First-principles data

When In5Bi3 (I4/mcm) is calculated with r²SCAN+rVV10, the enthalpy of formation is 0.02 eV per atom.
When AgSnTe2 (R-3m) is calculated with r²SCAN+rVV10, the theoretical VBM–CBM gap is 0.00 eV.
We ran r²SCAN+rVV10 on CaGa2I6 (R3) and found that its crystallographic density Dx is 4.37 g cm⁻³ and its cohesive energy (E_coh) is 2.85 eV per atom.
We ran HSE06 hybrid DFT on Ti2VO4 (C2/m) and found that its theoretical VBM–CBM gap is 2.09 eV.
When Nb4CoGe (P4/mcc) is calculated with RPBE, the DFT (RPBE) adsorption energy for H* is -0.94 eV.
When Al35SbAs36 (P-3m1) is calculated with r2SCAN meta-GGA, the shear modulus of elasticity is 42 GPa and the Young's modulus is 109 GPa.
When TlGaTe2 (I4/mcm) is calculated with a search for surface states (r²SCAN+rVV10) (remark: may differ on a face or cut of like energy), the theoretical in-gap extent of unoccupied surface states below the bulk CBM is 0.00 eV, the theoretical extent of occupied surface states into the band gap is 0.00 eV and the theoretical portion of the bandgap spanned by surface states is 0.00 eV.
When Zn3O(SO4)2 (Cmcm) is calculated with HSE06 hybrid DFT (remark: without LO-TO splitting), the highest-frequency Γ mode without LO–TO splitting is 1237 cm^-1.
When the Ir2ZnSi (110) surface (Fm-3m) is calculated with r2SCAN meta-GGA, the r2SCAN molecular adsorption energy of H2O is -0.45 eV.
When the (0001) surface of K4ZnP2 (R-3m) is calculated with r2SCAN meta-GGA, the γ_surf is 0.19 J/m^2.
When Ta2Nb5 (I4/mmm) is calculated with r²SCAN+rVV10, the compression modulus is 187 GPa.
We ran r2SCAN meta-GGA on Gd2US5 (Pnma) and found that its volume per atom is 21.9 Å3/atom.
When Ho2Os2Al (Immm) is calculated with r2SCAN meta-GGA, the crystallographic density Dx is 12.16 g cm⁻³, the energy relative to competing phases is 29 meV per atom and the density of states at the Fermi energy is 0.71 per eV per atom.
When NbV3O8 (P2/m) is calculated with r²SCAN+U, the crystallographic density Dx is 4.92 g cm⁻³ and the energy relative to competing phases is 7 meV per atom.
When the (0001) surface of Th5RuSb3 (P63/mcm) is calculated with r²SCAN+rVV10, the workfunction is 3.29 eV.
When the (021) surface of Sb2N5F11 (C2/c) is calculated with r²SCAN+rVV10, the γ_surf is 0.17 J/m^2.